Calculated properties

With r²SCAN, we obtain for ZnGeAsP (I212121) (at 300 K) a lattice thermal conductivity (a) of 22 W/(m K), a lattice thermal conductivity (b) of 24 W/(m K) and a lattice thermal conductivity (c) of 22 W/(m K). With r²SCAN, we obtain for indium pyrosilicate (#12) (at 300 K) a lattice thermal conductivity (a) of 9.2 W/(m K), a lattice thermal conductivity (b) of 8.1 W/(m K) and a lattice thermal conductivity (c) of 11 W/(m K).